Simulation summary

B2GP-PLYP-D3(BJ)//ωB97X-D3(BJ) run on gas-phase electron-impact dissociative ionization e + WCl5(NCO) → WCl4(NCO)⁺ + Cl + 2e (remark: not checked against measurements) finished: thermochemical threshold Eth(0 K) = 10.54 eV
RPBE//r²SCAN+rVV10 run on alpha-cristobalite SiO2 (101) surface, single silanol coverage 4.9 /nm², reaction O-H* + Sb(OEt)3 → O-Sb(OEt)2* + EtOH (first ligand exchange), 1.63 nm² slab cell (remark: r2SCAN+rVV10 missed its lab check on barriers; a lower path may exist) finished: activation barrier from the adsorbed state = 0.66 eV, TS energy vs. separated reactants = 0.69 eV, reverse barrier from the adsorbed products = 0.86 eV, overall reaction barrier, maximum energy rise from any state to a subsequent state, including product desorption = 0.69 eV
optB88-vdW//rev-vdW-DF2 run on CH2CN adsorbed on the Si-terminated NiSi2(111) surface (remark: the same calculation in rev-vdW-DF2 missed its lab check) finished: ΔEf (vs. CH4(g), NH3(g), H2(g)) = 2.85 eV
r2SCAN run on a-InGaZnO4 at a low density of 5.24 g/cm³, Ga atom (bonded to 4 O; 2.70 Å from the defect) at interstitial H (charge +1; as a hydroxyl; nearest metals Ga at 2.4 Å, Zn at 2.5 Å, Ga at 2.7 Å, Ga at 3.4 Å and Zn at 3.5 Å) (remark: not checked against measurements; a learned potential made the glass; without the cell's charged background, about 0.2 eV higher per unit of positive charge; with the core hole its sign may differ) finished: Ga 1s binding energy shift in the initial-state approximation, relative to the Ga mean in the pristine film = 0.35 eV, defect-induced initial-state shift in the Ga 1s binding energy of the same atom = 0.17 eV
harmonic transition-state theory on r²SCAN+rVV10//rev-vdW-DF2 run on dissociation of adsorbed Al(N(CH3)2)2F into adsorbed Al(N(CH3)2)F and N(CH3)2 on Al/Ir-terminated IrAl(110) (remark: the same calculation in rev-vdW-DF2 missed its lab check on barriers) finished: log₁₀ of the forward rate constant kf (s⁻¹) at 200 °C = 4.7, log₁₀ of the forward rate constant kf (s⁻¹) at 300 °C = 6.2, log₁₀ of the forward rate constant kf (s⁻¹) at 400 °C = 7.3, log10 of the reverse rate coefficient in s⁻¹ per surface site at 300 °C, for unit coverages of the reacting species = 6.1, log10 of the fraction of gas-phase collisions with the surface that lead to reaction at 300 °C = 0.0
PBE0-D3(BJ)//ωB97X-D3(BJ) run on gaseous guan, name: the neutral radical of the N,N'-diisopropyl-2-dimethylamidoguanidinato ligand (remark: not checked against measurements) finished: vertical ionization potential = 7.97 eV, adiabatic ionization energy (rearranged cation) = 5.48 eV, electron affinity (vertical) = 1.65 eV, anion vertical detachment energy = 2.07 eV
ωB97M-V//ωB97X-D3(BJ) run on product complex (PC) for the ligand exchange HfCl4(g) + Al(C2H5)3(g) → Hf(C2H5)Cl3(g) + Al(C2H5)2Cl(g), spin singlet (remark: not checked against measurements) finished: 298 K enthalpy referenced to the isolated reactants = -89.9 kJ/mol
HSE06 on r²SCAN geometries run on a-InZnO (In:Zn = 1:3), Zn atom (bonded to 4 O; 3.38 Å from the defect) at an O vacancy (charge 0; the missing O was bonded to 2 In and 1 Zn; nearest metals Zn at 1.6 Å, In at 1.9 Å, In at 2.3 Å, Zn at 2.7 Å and Zn at 3.1 Å) (remark: such values missed their lab check; a learned potential made the glass; it may ionize in a larger cell) finished: QCC C_Q for Zn-67 = 46.1 MHz
ωB97X-D3(BJ) run on gaseous MgH(OMe)⁻, doublet, anion of: hydrido(methoxo)magnesium finished: E_ZPE = 1.205 eV, minimum harmonic frequency ω_min = 54 cm⁻¹, highest ν_harm = 2932 cm⁻¹
r2SCAN run on amorphous In-Ga-Zn oxide (In:Ga:Zn = 2:1:1), In atom (bonded to 6 O; to 5 O without the defect; 2.99 Å from the defect) at interstitial H (charge -1; as H on metal; nearest metals Ga at 1.8 Å, In at 2.1 Å, Zn at 2.6 Å, Zn at 2.7 Å and In at 3.0 Å) (remark: not checked against measurements; a learned potential made the glass; usually not the lowest form at this charge; without the cell's charged background, about 0.2 eV higher per unit of positive charge; with the core hole its sign may differ) finished: In 1s binding energy shift in the initial-state approximation, relative to the In mean in the pristine film = -0.06 eV, defect-induced initial-state shift in the In 1s binding energy of the same atom = -0.10 eV
DD-PBE0 on HSE06 geometries run on 3C-SiC [F-43m], N on C's site next to a vacancy of C, 3C polytype, charge 0, spin 1/2, about Cs symmetry, nucleus: C with 4 Si at 1.87 to 1.90 Å, 1.87 Å from the atom with the most spin, mean of 2 alike finished: ¹³C Fermi contact term a = 25.6 MHz, dipolar part of the ¹³C hyperfine interaction, (A∥ − A_iso)/2 = 5.56 MHz, ∫(ρ↑ − ρ↓) dV over the atom's Voronoi cell = 0.056 electrons
PBEsol run on wurtzite Al0.67Sc0.33N containing 8.33 at.% yttrium relative to total cations, (0001)-oriented film at +2% biaxial strain, single Al28Sc16Y4N48 special quasirandom structure, lowest unconstrained polarization-switching path found for 48 formula units (remark: not checked against measurements) finished: transition-state energy for polarization switching, relative to the initial polar state = 36.4 meV per formula unit
PBEsol run on perovskite-phase SrTiO3 with 1 strontium substituted for titanium and 1 oxygen vacancy for every 8 formula units, most stable configuration found, fully relaxed cell (remark: not checked against measurements) finished: energy relative to 0.875 perovskite SrTiO3 + 0.25 rock-salt SrO = 329.9 meV per formula unit
transition-state theory on r²SCAN+rVV10 (no better than guessing on published processes) run on bare Cu(111) versus amorphous HfO2 with 6.7 OH per nm², initial uptake of methoxo(methyl)bis(methylcyclopentadienyl)hafnium after the inhibitor bis(dimethylamino)dimethylsilane (100 Pa; a layer with a one-molecule gap in each cell wherever it stays), precursor at 10 Pa (remark: this method missed its lab check on sticking probabilities; first steps on ideal surfaces, not a film's selectivity; one patch of a glass that a learned potential made; the limits are for a further step that takes 1 s or no time; this approach missed its lab check on selectivity; uptake on Cu(111) may be too high; uptake on HfO2 is rough) finished: lower bound on log10 of the ratio of uptake rates, Cu(111) to HfO2, at 150 °C = -5.3, lower bound on log10 of the ratio of uptake rates, Cu(111) to HfO2, at 250 °C = 0.5, lower bound on log10 of the ratio of uptake rates, Cu(111) to HfO2, at 350 °C = 0.8, upper bound on log10 of the uptake-rate ratio, Cu(111) to HfO2, at 150 °C = 5.8, upper bound on log10 of the uptake-rate ratio, Cu(111) to HfO2, at 250 °C = 5.6, upper bound on log10 of the uptake-rate ratio, Cu(111) to HfO2, at 350 °C = 5.0
DD-RSH-CAM run on Dy2O3 [Ia-3, #206], Al replacing Dy, substitutional site 8a, coordination number 6 with O ligands, mean bond length at the site 2.28 Å (remark: this charge state isn't settled) finished: r_min(Al–O), charge state q = +4 = 1.72 Å, off-centre displacement of the Al atom at charge +4 = 0.77 Å, r_min(Al–O), charge state q = +3 = 1.75 Å, off-centre displacement of the Al atom at charge +3 = 0.62 Å, r_min(Al–O), charge state q = +2 = 1.81 Å, off-centre displacement of the Al atom at charge +2 = 0.35 Å
transition-state theory on optB88-vdW//r²SCAN+rVV10 run on amorphous Al2O3 surface with 7.2 OH groups per nm² after tetrakis(dimethylamido)molybdenum reacts with O-H* to form O-Mo(NMe2)3* and release dimethylamine, reaction Mo(NMe2)3* + H2 → MoH(NMe2)2* + HNMe2, 1.11 nm² surface unit cell, gas-phase pressure of 10 Pa (remark: not checked against measurements; a spin crossing wasn't calculated; a structure isn't fully relaxed; its electronic state is in doubt; one patch of a glass that a learned potential made; the path was followed in a higher electronic state; the precursor's own reaction is doubtful; the slab has a lower form) finished: log10(net TOF / s⁻¹) at 150 °C, without competing reactions = -6.9, log10(net TOF / s⁻¹) at 250 °C, without competing reactions = -4.1, log10(net TOF / s⁻¹) at 350 °C, without competing reactions = -2.7, log10(net TOF / s⁻¹) at 450 °C, without competing reactions = -1.9